Simulation summary

Compound; Symmetry; System; Functional; Remark; Isotropic component of the aluminum-27 hyperfine interaction [MHz]; Axial part b of the aluminum-27 hyperfine interaction (A∥ = A_iso + 2b) [MHz]
alpha-Al2O3; R-3c; Ca on Al's site next to a vacancy of Al, charge -3, spin 1/2, about C1 symmetry, nucleus: Al with 6 O at 1.83 to 1.97 Å, part of the defect, 3.7 Å from the atom with the most spin; DD-PBE0 on HSE06 geometries; the isotropic part lacks core polarization; -0.06; 0.34
wurtzite AlN; P6_3mc, no. 186; nearest-neighbor Hf_Al–Sc_Al pair, charge -1, spin 1, about Cs symmetry, nucleus: Al with 4 N at 1.87 to 1.92 Å, 4.63 Å from the atom with the most spin; HSE; the isotropic part lacks core polarization; 6.43; 0.37